Simulation summary

* Cs5PdAs2 (P63/mmc): r²SCAN+rVV10 computed VBM–CBM gap 0.00 eV
* C6H7NO3S (P21/c): r²SCAN+rVV10 average Bader charge of C 0.01 e, average Bader charge of H 0.28 e, average Bader charge of O -1.41 e, average Bader charge of N -1.20 e, average Bader charge of S 3.40 e
* Ba5Ho8Mn4O21 (I4/m, No. 87): r²SCAN+U formation enthalpy -3.32 eV atom⁻¹
* LaAu9Ga3 (C2/m, No. 12): r2SCAN intensity reflection coefficient at 450 nm 56 %, intensity reflection coefficient at 550 nm 64 %, intensity reflection coefficient at 633 nm 70 %, intensity reflection coefficient at 650 nm 71 %